First-principles data

compound	space group	functional	result
Mo2Hf2C3N	Pmmm, no. 47	PET-OMat-S (machine-learned potential)	shear modulus (Hill average) 162.9 GPa; Young's modulus (Hill average) 400.9 GPa; Poisson's ratio (Hill average) 0.230; longitudinal speed of sound in a polycrystal 6.528 km/s; transverse speed of sound in a polycrystal 3.865 km/s; elastic Debye temperature 566.4 K
CuVSe2	P63mc, no. 186	PET-OMat-S (machine-learned potential)	shear modulus (Hill average) 43.57 GPa; Young's modulus (Hill average) 113.9 GPa; elastic constant C11 141.0 GPa; elastic constant C12 58.92 GPa; elastic constant C13 74.11 GPa; elastic constant C33 208.7 GPa
ordered Ge0.5Si0.5TiSb	P-4m2, no. 115	PET-OMat-S (machine-learned potential)	shear modulus (Hill average) 77.63 GPa; Young's modulus (Hill average) 186.8 GPa; elastic constant C11 167.7 GPa; elastic constant C12 75.08 GPa; elastic constant C13 59.62 GPa; elastic constant C33 222.4 GPa
V6CN2	P-31m, no. 162	SevenNet-0 (machine-learned potential)	shear modulus (Hill average) 71.84 GPa; Young's modulus (Hill average) 199.2 GPa; elastic constant C11 381.6 GPa; elastic constant C12 251.8 GPa; elastic constant C13 251.7 GPa; elastic constant C33 362.7 GPa
BaSrMn2Sn2Sb2	Amm2	MACE-MPA-0 (machine-learned potential)	shear modulus (Hill average) 16.45 GPa; Young's modulus (Hill average) 43.78 GPa; highest zone-centre vibration of the computed cell 219.4 cm⁻¹; energy of mixing from BaMnSnSb and SrMnSnSb in the Cmcm structure 2.086 meV/atom; Poisson's ratio (Hill average) 0.331; longitudinal speed of sound in a polycrystal 3.293 km/s
AuSr2O2I	R-3m, no. 166	DFT (PBEsol)	shear modulus (Hill average) 18.04 GPa; Young's modulus (Hill average) 48.22 GPa; elastic constant C11 80.51 GPa; elastic constant C12 41.28 GPa; elastic constant C13 29.38 GPa
CuKC2	P4/mmm, no. 123	SevenNet-l3i5 (machine-learned potential)	shear modulus (Hill average) 12.48 GPa; Young's modulus (Hill average) 33.12 GPa; elastic constant C11 25.13 GPa; elastic constant C12 17.07 GPa; elastic constant C13 5.72 GPa; elastic constant C33 284.2 GPa
CoSnSi	F-43m	PET-OMAD-S (machine-learned potential)	shear modulus (Hill average) 45.90 GPa; Young's modulus (Hill average) 123.9 GPa; highest zone-centre vibration of the computed cell 287.2 cm⁻¹; energy of mixing from CoSi2 and CoSn2 in the Fm-3m structure 162 meV/atom; Poisson's ratio (Hill average) 0.350; longitudinal speed of sound in a polycrystal 5.252 km/s
Cu10NiCo	C2/m, no. 12	EAM (force field)	shear modulus (Hill average) 54.64 GPa; Young's modulus (Hill average) 144.3 GPa; highest zone-centre vibration of the computed cell 287.1 cm⁻¹; energy of mixing from NiCu5 and CoCu5 in the C2/m structure 0.073 meV/atom; Poisson's ratio (Hill average) 0.320; longitudinal speed of sound in a polycrystal 4.816 km/s
InB3P2As2	Amm2, no. 38	MACE-MPA-0 (machine-learned potential)	shear modulus (Hill average) 33.62 GPa; Young's modulus (Hill average) 91.51 GPa; Poisson's ratio (Hill average) 0.361; Vickers hardness (empirical estimate) 5.076 GPa; longitudinal speed of sound in a polycrystal 5.760 km/s; transverse speed of sound in a polycrystal 2.686 km/s
Al5Co	P4/mmm, no. 123	MACE-MPA-0 (machine-learned potential)	shear modulus (Hill average) 37.79 GPa; Young's modulus (Hill average) 100.5 GPa; elastic constant C11 162.4 GPa; elastic constant C12 70.79 GPa; elastic constant C13 74.27 GPa; elastic constant C33 128.0 GPa
half-Heusler RhZrSb	-	PET-OMAD-S (machine-learned potential)	shear modulus (Hill average) 57.82 GPa; Young's modulus (Hill average) 151.3 GPa; elastic constant C11 205.8 GPa; elastic constant C12 94.76 GPa; elastic constant C44 59.40 GPa; Poisson's ratio (Hill average) 0.309